{"compound": "anatase TiO2 co-doped with 1 Be and 2 Sb on Ti sites per 8 formula units", "system": "energetically preferred among sampled configurations, mechanically free, P1 structure", "method": "r2SCAN+rVV10", "remark": "not checked against measurements", "largest deviation of O from its ideal lattice site [Å]": 0.37}
{"compound": "Hf-substituted perovskite SrTiO3 (1 Hf on Ti sites per 4 formula units)", "system": "epitaxial (111) film, +2% in-plane biaxial strain, P1 symmetry", "method": "r2SCAN+rVV10", "remark": "not checked against measurements; for one orientation of the dopants", "largest deviation of O from its ideal lattice site [Å]": 0.34}
{"compound": "rutile TiO2 with 2 Ga for Ti and 2 Sb for Ti in 8 formula units", "system": "lowest arrangement found, stress-free, space group Cmmm", "method": "r2SCAN+rVV10", "remark": "not checked against measurements", "largest deviation of O from its ideal lattice site [Å]": 0.02}
{"compound": "perovskite SrTiO3 with 1 Ce for Ti in 8 formula units", "system": "stress-free, space group R3", "method": "r2SCAN+rVV10", "remark": "not checked against measurements", "largest deviation of O from its ideal lattice site [Å]": 0.46}